Calculations on the band of the symmetric N-C stretch of CH2 bonded to C and N (mixed with the Si-N stretch of N bonded to two C and Si; C-C stretch of CH3 bonded to C; one mode per cell) at the reacting site after the step O-H* + SiMe3(NEt2) → O-SiMe2(NEt2)* + CH4 on α-cristobalite SiO2(101) with 4.9 single silanols per nm² (1.6 nm² cell) with PBEsol (remark: not checked against measurements; the product may have lower forms; rough, from few k-points) yield a sum of the two in-plane components of the infrared intensity per cell of 89 km/mol.
Calculations on the band of the antisymmetric Hf-N stretch of N bonded to two C and Hf (mixed with the rock of CH3 bonded to N; symmetric N-C stretch of CH3 bonded to N; one mode per cell) at the reacting site after the step S-H* + Hf(NMe2)4 → S-Hf(NMe2)3* + HNMe2 on Ge(100)-(2×1), with one SH and one H on each dimer, and every SH on the same side of the row (1.3 nm² cell) with rev-vdW-DF2 (remark: not checked against measurements; the product may have lower forms) yield an absolute IR intensity A per cell (E-field perpendicular to the surface) of 3.6 km/mol.
With PBEsol, we obtain for the band of the antisymmetric Hf-O stretch of O bonded to four Hf (mixed with the Hf-O stretch of OH bonded to two Hf; one mode per cell) at the reacting site after the step O-HfCl3* + H2O → O-HfCl2(OH)* + HCl (earlier: HfCl4 binds at O-H and loses Cl as HCl) on hydroxylated m-HfO<sub>2</sub>(-111) with 2.3 terminal and 2.3 bridging OH groups per nm² (A<sub>cell</sub> = 1.3 nm²) (remark: not checked against measurements; the product may have lower forms; less sure, as it couples to atoms that were held) an absolute IR intensity A per cell (E-field perpendicular to the surface) of 5.9 km/mol.
Calculations on the band of the antisymmetric deformation of SiH3 bonded to Si (4 modes per cell) at the reacting site after the step Si2H6(g) → SiH3* + SiH3* (at two neighbouring top atoms (bare Si and bare Si)) on otherwise H-covered Si(111) (1.2 nm² cell) with rev-vdW-DF2 (remark: not checked against measurements; the product may have lower forms) yield an absolute IR intensity A per cell (E-field perpendicular to the surface) of 0.2 km/mol.